Computed values

Task: estimate the DFT (r2SCAN) result for the (11-20) wurtzite MnTe surface (P63mc) (8.9 Å film) (remark: not the ground state).
Answer: electron affinity 4.2 eV

Task: estimate the SevenNet-0 (machine-learned potential) result for ordered CsRbTe0.5Se0.5 (Imma).
Answer: modulus of rigidity (Hill average) 4.45 GPa, Young's modulus E in the Hill approximation 11.80 GPa, frequency of the highest optical mode at Γ in the computed cell 77.69 cm^-1, mixing energy relative to CsRbTe and CsRbSe in the P4/nmm structure 7.071 meV per atom, Poisson's ratio from the Hill-averaged bulk and shear moduli 0.326 and longitudinal sound velocity vl (polycrystalline) 2.247 km/s

Q: What does DFT-LDA give for NbRhNi4 (F-43m)?
A: The electronic density of states near the Fermi level (within about 0.4 eV) is 1.216 states/eV per atom.

Q: What does hybrid DFT (HSE06) give for a neutral Co-on-Nb antisite in Nb2Co3Cu (R-3m) (24-atom cell, from the pure elements) (remark: doubtful: it includes the strain energy of another functional's geometry)?
A: The formation energy E_f is -9.7 eV.

Task: estimate the DFT (r2SCAN) result for P replacing Bi in BaZn2Bi2 (I4/mmm) (25% P) (remark: doubtful).
Answer: electronic density of states near the Fermi level (within about 0.4 eV) 0.261 states/eV per atom

Task: estimate the HSE06+D3 result for a 2D sheet of HfS2 (R-3m) (1 layer).
Answer: energy of cleavage 0.2 J/m^2

Task: estimate the RS-DDH result for RbTl2TaSe4 (I-42m).
Answer: median optical excitation energy 5.494 eV

Q: What does r2SCAN+SOC give for Pb replacing Cu (site 1 of 2) in ordered CuIn0.5Al0.5O2 (Pmma) (1 in 8) (remark: doubtful: it includes the strain energy of another functional's geometry)?
A: The energy of substitution is 1.3 eV.